DFT results

Sr2GeO4 (space group Fddd, No. 70), Cl_O defect, growth conditions most conducive to defect formation by r²SCAN with HSE06 band edges → formation energy with Fermi level at valence band top (charge +1) -1.09 eV
Fe2Pd6Zn (space group Fmmm, No. 69) by r²SCAN+SOC → orbital moments (spins along a, Fe) 0.040 μB, orbital moments (spins along b, Fe) 0.052 μB
Ti2Pd3Au (space group P4mm), 197Au Mössbauer spectrum by r2SCAN meta-GGA → quadrupole splitting (Au) -2.01 mm/s, field gradient Vzz (Au) -18.9 ×10²¹ V/m², field gradient's asymmetry (Au) 0.00
Ca9CdO10 (space group C2/m, No. 12), Cl_O defect, Wyckoff 8j, (x, y, z) = (0.25, 0.1, 0.25), defect E_f minimized over growth conditions by r²SCAN with HSE06 band edges (remark: further charges may be stable) → formation energy with Fermi level at valence band top (charge +1) -0.91 eV
monolayer Bi2Se3 on an AuIn2(111) electrode by r²SCAN+rVV10 with HSE06 band edges (remark: this method failed a lab check: a barrier's change between two contacts, against spectra) → electron barrier -0.964 eV
tetragonal LaOF(100) on orthorhombic TlI(010) by r²SCAN+rVV10 with HSE06 band edges (remark: this method missed its lab check) → conduction offset (film less substrate) 2.32 eV
ZnIn2Te2S2 (space group P1, No. 1) by r²SCAN+rVV10 → rms displacement along one axis at 298 K (Zn) 0.124 Å, rms displacement along one axis at 298 K (In) 0.119 Å, rms displacement along one axis at 298 K (Te) 0.115 Å, rms displacement along one axis at 298 K (S) 0.116 Å
NbMnGaC (space group P-3m1) by r²SCAN+SOC → magnetic anisotropy constant 0.41 MJ/m³, magnetic anisotropy energy 0.13 meV per magnetic atom, magnetic anisotropy field 1.8 T, magnetic hardness parameter 1.28, bound on the energy product 62 kJ/m³
Cu2ZrSeS2 (space group C2/m, No. 12) by HSE06+SOC → undoped Seebeck coefficient (best conducting, 900 K) -72 μV/K, undoped Seebeck coefficient (second, 600 K) 300 μV/K, undoped Seebeck coefficient (third, 900 K) 56 μV/K
monolayer SnS2 on a Sb(0001) electrode by r²SCAN+rVV10 → change of vacuum level on adding the sheet 1.119 eV
La2Pd2Au (space group P4/mbm) by r2SCAN meta-GGA → field gradient's asymmetry (La) 0.04, highest NQR line (La) 4.26 MHz
MnCo3Ge2 (space group P-3m1, No. 164) by r2SCAN meta-GGA → Young's modulus 166 GPa, universal anisotropy index 0.70
Hf2Co3Cu4 (space group Fmmm, No. 69) by r²SCAN+SOC → orbital moments (spins along c, Hf) 0.011 μB, orbital moments (spins along a, Hf) -0.009 μB
BiRuO5 (space group P1, No. 1) by r²SCAN+rVV10 shifted to the HSE06 gap → direct absorption at 589 nm 24 per μm
L10 CuAu, Va_Au^0 defect, Au-rich growth conditions by r2SCAN meta-GGA (remark: ends as Cu on Au's site, 4.9 Å from a vacancy of Cu) → formation energy 0.8 eV
P21/m NbSe3(001) on I41/a CaWO4(001) by r²SCAN+rVV10 with HSE06 band edges (remark: this method failed a lab check: a barrier's change between two metals on one substrate) → electron barrier 2.46 eV, hole barrier 3.12 eV
EuCu2 (space group Imma) by r²SCAN+U → Curie Weiss temperature 27 K
C7H7NO6Sr (space group P-1, No. 2), Cl_O defect, 2i site, fractional coordinates 0.35, 0.85, 0.47, in equilibrium with the competing phases the host would decompose into by r²SCAN+rVV10 with HSE06 band edges → formation energy with Fermi level at valence band top (charge +1) -0.63 eV
CsTlIrF6 (space group P312, No. 149) by r2SCAN meta-GGA → sizes of spin moments (with spin-orbit coupling, Ir) 0.08 μB
Cu3AuF8 (space group P-1, No. 2), Mössbauer signal from 197Au nuclei by r2SCAN meta-GGA → quadrupole splitting (Au) -1.21 mm/s, field gradient Vzz (Au) -10.7 ×10²¹ V/m², field gradient's asymmetry (Au) 0.64
quadruple perovskite TmCu3Mn4O12 (space group Im-3) by r2SCAN meta-GGA → Curie temperature without 4f moments 305 K, mean field temperature without 4f moments 346 K, Curie Weiss temperature without 4f moments 346 K, magnon bandwidth 90 meV, spin wave stiffness 340 meV Å², exchange stiffness 7.2 pJ/m
Co2Si (space group Pbcm, No. 57) by r²SCAN+SOC → magnetic anisotropy constant 0.14 MJ/m³, magnetic anisotropy energy 0.014 meV per magnetic atom
Cr2MnGeN (space group I4/mcm) by r2SCAN meta-GGA → log moment slope with log volume 2.03
Ca13Zn2 (space group P-1, No. 2) by r2SCAN meta-GGA → field gradient Vzz (Zn) -1.92 ×10²¹ V/m², field gradient's asymmetry (Zn) 0.36, quadrupole coupling size (Zn) 5.66 MHz, highest NQR line (Zn) 1.66 MHz